1. CdZnTe2 (P3m1): r2SCAN+rVV10 and r2SCAN elastic stiffness constant C11 68.5 GPa, elastic stiffness constant C12 35.3 GPa, elastic stiffness constant C13 29.3 GPa, elastic stiffness constant C33 89.8 GPa, elastic stiffness constant C44 14.3 GPa, elastic stiffness constant C14 0.3 GPa
2. Ca2ZrSnO6 (R3): DFT (r2SCAN) elastic stiffness constant C15 -1.5 GPa
3. ordered Sn0.5Ge0.5S (Pmc21): r2SCAN+rVV10 and r2SCAN elastic stiffness constant C44 25.7 GPa, elastic stiffness constant C55 27.1 GPa, elastic stiffness constant C66 39.1 GPa
4. ordered ZnGe0.5Si0.5N2 (I-4): DFT (r2SCAN) elastic stiffness constant C11 300 GPa, elastic stiffness constant C12 144 GPa, elastic stiffness constant C13 162 GPa, elastic stiffness constant C33 288 GPa, elastic stiffness constant C44 165 GPa, elastic stiffness constant C66 151 GPa
5. Li7SbO6 (R3): DFT (r2SCAN) elastic stiffness constant C11 169 GPa, elastic stiffness constant C12 60.3 GPa, elastic stiffness constant C13 61.9 GPa, elastic stiffness constant C33 182 GPa, elastic stiffness constant C44 77.0 GPa, elastic stiffness constant C14 8.8 GPa
6. Ge(BF4)2 (C2): r2SCAN+rVV10 and r2SCAN elastic stiffness constant C46 -0.3 GPa
7. K3Co2F7 (C2): r2SCAN+U and HSE06 elastic stiffness constant C46 -1.3 GPa
8. La3FeAlS7 (P63): r2SCAN and HSE06 elastic stiffness constant C11 100 GPa, elastic stiffness constant C12 47.6 GPa, elastic stiffness constant C13 48.4 GPa, elastic stiffness constant C33 65.7 GPa, elastic stiffness constant C44 32.8 GPa
9. Mg2(PO4)Cl (Pna21): DFT (r2SCAN) elastic stiffness constant C11 143 GPa, elastic stiffness constant C12 57.2 GPa, elastic stiffness constant C13 45.8 GPa, elastic stiffness constant C22 122 GPa, elastic stiffness constant C23 54.3 GPa, elastic stiffness constant C33 161 GPa
10. TiRhSn (Cm): DFT (r2SCAN) elastic stiffness constant C44 60.4 GPa, elastic stiffness constant C55 54.1 GPa, elastic stiffness constant C66 53.3 GPa, elastic stiffness constant C15 30.2 GPa, elastic stiffness constant C25 5.7 GPa, elastic stiffness constant C35 10.6 GPa
11. Ag2In2GeS6 (Cc): DFT (r2SCAN) elastic stiffness constant C44 16.7 GPa, elastic stiffness constant C55 19.0 GPa, elastic stiffness constant C66 17.3 GPa, elastic stiffness constant C15 -3.7 GPa, elastic stiffness constant C25 -0.2 GPa, elastic stiffness constant C35 -2.6 GPa
12. GaGeSbSe (P3m1): r2SCAN+rVV10 and r2SCAN elastic stiffness constant C11 95.6 GPa, elastic stiffness constant C12 22.2 GPa, elastic stiffness constant C13 15.4 GPa, elastic stiffness constant C33 24.1 GPa, elastic stiffness constant C44 11.1 GPa, elastic stiffness constant C14 -6.2 GPa
13. MgCdTeSe (Cc): r2SCAN+rVV10 and r2SCAN elastic stiffness constant C44 21.0 GPa, elastic stiffness constant C55 21.2 GPa, elastic stiffness constant C66 8.2 GPa, elastic stiffness constant C15 -0.4 GPa, elastic stiffness constant C25 -0.2 GPa, elastic stiffness constant C35 -0.5 GPa
14. AgAlTeSe (Cc): r2SCAN+rVV10 and r2SCAN elastic stiffness constant C44 23.4 GPa, elastic stiffness constant C55 22.2 GPa, elastic stiffness constant C66 12.4 GPa, elastic stiffness constant C15 -1.6 GPa, elastic stiffness constant C25 1.9 GPa, elastic stiffness constant C35 -0.4 GPa
15. Li2CdSnS4 (Pmn21): DFT (r2SCAN) elastic stiffness constant C11 76.3 GPa, elastic stiffness constant C12 29.6 GPa, elastic stiffness constant C13 25.4 GPa, elastic stiffness constant C22 54.5 GPa, elastic stiffness constant C23 23.7 GPa, elastic stiffness constant C33 71.3 GPa
16. LiCaUF8 (I-4): r2SCAN+U and HSE06 elastic stiffness constant C16 -10.4 GPa